DFT results

compound; space group; case; functional; result
Hf₂TiN₃; P-3m1; under biaxial strain of +1.5% in the (0001) plane; PET-OMAD-S (machine-learned potential); "strain energy 5.546 meV/atom; mean in-plane stress σ_∥ (positive = tensile) 5.524 GPa"
AuNiO2; P-4m2; +3.6% uniaxial strain along [110]; PET-OMat-S (machine-learned potential); "strain energy 0.899 meV/atom; tension-positive uniaxial stress 0.634 GPa"